Calculated properties

* zinc-blende GaP (F-43m), Cd on Ga's site next to O on P's site, charge -2, atom: Cd with 1 O at 2.32 Å, 3 P at 2.57 to 2.72 Å and 1 Ga at 2.79 Å, part of the defect: PBEsol ΔSCF on r²SCAN geometries (remark: such values missed their lab check, which had only other elements; one k-point can split like atoms by about 0.3 eV) Cd 3d binding energy minus that of cadmium substituting for gallium in charge state -1 -0.41 eV
* zinc-blende CdTe (F-43m), vacancy of Te next to a vacancy of Te, charge +2, atom: Cd with 1 Cd at 2.76 Å and 2 Te at 3.01 Å, part of the defect: r²SCAN ΔSCF (remark: such values missed their lab check, which had only other elements) E_B(Cd 3d) − E_B(Cd 3d, perfect crystal) 0.28 eV, initial-state contribution to the Cd 3d core-level shift relative to the perfect crystal 0.18 eV, final-state contribution to the Cd 3d core-level shift relative to the perfect crystal 0.10 eV